Simulation summary

At the optB88-vdW//r²SCAN+rVV10 level, the reaction AsH3 → AsH2* + H* (opening one of the surface's Si-Si bonds) on Cl/Si(100)-(2×1) at one Cl per dimer atom (1.18 nm² cell) (remark: not checked against measurements) shows a ΔE_rxn (separated reactants → adsorbed products) of 0.24 eV.
At the RPBE//rev-vdW-DF2 level, the reaction HCO* → CO* + H* on Pt(111) (remark: not checked against measurements) shows a reaction energy for separately adsorbed reactants and products of -0.85 eV.
According to RPBE//rev-vdW-DF2, Al(CH3)2F* → Al(CH3)2* + F* on Al/Ir-terminated IrAl(110) (remark: this method puts whole depositions too far uphill) has a reaction energy for separately adsorbed reactants and products of 0.88 eV.
At the RPBE//r²SCAN+rVV10 level, the reaction C4H4N* + H2 → pyrrole + H* at a full inhibitor layer of pyrrole (bound by pyrrole → C4H4N* + ½ H2; 4.6 per nm²) on clean Mo(110) (1.54 nm² cell) (remark: r2SCAN+rVV10 missed its lab check on layers' densities and losses) shows a ΔE_rxn (separated reactants → adsorbed products) of -1.00 eV, a ΔE_rxn (separated reactants → separated products) of -1.23 eV and a gaseous product desorption energy of -0.23 eV.
At the rev-vdW-DF2 level, the decomposition of *CCHC to *CHC and *C on O-modified Ru(0001) (O adatom coverage 3.9 nm⁻²) (1.02 nm² cell) (remark: not checked against measurements) shows a reaction energy for separately adsorbed reactants and products of 0.49 eV.
At the optB88-vdW//rev-vdW-DF2 level, CHCNCH* dissociation into CHNC* and CH* on Ir(111) (remark: not checked against measurements) shows a reaction energy for separately adsorbed reactants and products of 0.11 eV.
According to optB88-vdW//r²SCAN+rVV10, the reaction [C2H5O]* + Ru(dmbd)(CO)3 → [C2H5O]Ru(dmbd)(CO)2* + CO (Ru(dmbd)(CO)3 = tricarbonyl(2,3-dimethylbutadiene)ruthenium) at a full inhibitor layer of ethanol (bound by EtOH → C2H5O* + ½ H2; 6.7 per nm²), less one molecule per cell, on pristine (100) surface of TiN (1.78 nm² cell) (remark: not checked against measurements) has a ΔE_rxn (separated reactants → separated products) of 1.38 eV.
At the optB88-vdW//rev-vdW-DF2 level, Al(CH3)3Cl* dissociation into Al(CH3)2Cl* and CH3* on Rh(211) (remark: this method puts whole depositions too far uphill; a pose with a barely broken bond is lower) shows a reaction energy for separately adsorbed reactants and products of -1.56 eV.
At the optB88-vdW//rev-vdW-DF2 level, Ti(C2H5)Cl3(ads) → Ti(C2H4)Cl3(ads) + H(ads) on Al-terminated γ-TiAl(110) (remark: this method puts whole depositions too far uphill) shows a reaction energy for separately adsorbed reactants and products of 0.10 eV.
According to HSE06-D3(BJ)//r²SCAN+rVV10, the reaction Cl* + H* → HCl(g) (recombinative desorption) at the two atoms of one dimer (Si-Cl and Si-H) on H-precovered Si(001)-(2×1), reaction site excepted, with one Sb atom in the subsurface directly under the site (2.36 nm² cell) (remark: not checked against measurements) has a reaction energy including product desorption of 1.92 eV, a ΔEr to the adsorbed product state, prior to desorption of 1.77 eV and a ΔE_des of the gaseous product of 0.15 eV.
At the r²SCAN+rVV10 level, the reaction iPrOH → OiPr* + H* (by O-H scission; iPrOH = isopropanol) on clean W(110) (1.13 nm² cell) (remark: not checked against measurements) shows an annealed-surface reaction energy, separated reactants to adsorbed products of -2.91 eV.
At the RPBE//rev-vdW-DF2 level, CH3CCHCCH3* → CH3CCHCCH2* + H* on Al/Sc-terminated Al3Sc(111) (remark: not checked against measurements) shows a reaction energy for separately adsorbed reactants and products of 0.52 eV.